Compound	Space group	Case	Theory	Remark	Result	lab value
WMo5	#123	-0.8% axial strain in the [001] direction	DFT (PBEsol)	-	DOS near EF (about ±0.2 eV) 0.556 states/eV per atom; strain energy Es 1.302 meV/atom; stress along the uniaxial loading direction (positive for tension) -3.307 GPa	-
Mn6SnGe	#123	+1% axial strain in the [100] direction	DFT-LDA	not the ground state	DOS near EF (about ±0.2 eV) 1.102 states/eV per atom; spin polarization around the Fermi energy -20.23 %; maximum local spin moment 2.559 μ_B	-
L12 PtFe3	-	-	rVV10	-	DOS near EF (about ±0.2 eV) 1.164 states/eV per atom; average electron speed at the Fermi level 3.018 10⁵ m/s; spin polarization around the Fermi energy -55.76 %; maximum local spin moment 2.700 μ_B	ordered moment 2.7 μB (ordered fcc, for Fe)
Ba2PtAuAs2	P-6m2	-	r2SCAN meta-GGA	-	DOS near EF (about ±0.2 eV) 0.294 states/eV per atom	-
HfNb4C2N3	#160	(0001) plane strained biaxially by -1.6%	DFT (PBEsol)	-	DOS near EF (about ±0.2 eV) 0.311 states/eV per atom; strain energy Es 9.710 meV/atom; ⟨σ∥⟩ (tension positive) -9.041 GPa	-
CoNi2Si6	#139	+2% strain along the [100] axis, no transverse cell relaxation	DFT (PBEsol)	-	DOS near EF (about ±0.2 eV) 0.176 states/eV per atom	-
Ti4WC5	#166	+2% axial strain in the [0001] direction	DFT (PBE)	-	DOS near EF (about ±0.2 eV) 0.222 states/eV per atom	-
titanium	#225	-	WC	-	DOS near EF (about ±0.2 eV) 1.652 states/eV per atom; average electron speed at the Fermi level 3.560 10⁵ m/s; total energy with respect to the body-centered cubic phase -34.98 meV/atom	-
CrB-type ThRh	-	-	AM05	-	DOS near EF (about ±0.2 eV) 0.599 states/eV per atom; average electron speed at the Fermi level 5.697 10⁵ m/s	-
Hf2WC3	#139	-	DFT (PBE)	-	DOS near EF (about ±0.2 eV) 0.343 states/eV per atom	-
Hf3ZrN4	Cmmm	at 6 GPa	DFT (PBE)	-	DOS near EF (about ±0.2 eV) 0.318 states/eV per atom	-
TiTaC2	#25	-	DFT (PBEsol)	-	DOS near EF (about ±0.2 eV) 0.820 states/eV per atom; average electron speed at the Fermi level 2.762 10⁵ m/s	-
Sn2GePb5	#25	(001) plane strained biaxially by +3%	DFT-LDA	-	DOS near EF (about ±0.2 eV) 0.232 states/eV per atom	-
WMoC	#119	+1.6% axial strain in the [110] direction	DFT (PBEsol)	-	DOS near EF (about ±0.2 eV) 0.412 states/eV per atom; strain energy Es 4.269 meV/atom; stress along the uniaxial loading direction (positive for tension) 6.997 GPa	-
Pt2Ni3Cu5	#12	+3% strain along the [100] axis, no transverse cell relaxation	DFT (PBE)	doubtful	DOS near EF (about ±0.2 eV) 0.693 states/eV per atom	-
Ag3Pd3Sn2	#187	-	DFT (PBEsol)	-	DOS near EF (about ±0.2 eV) 0.432 states/eV per atom	-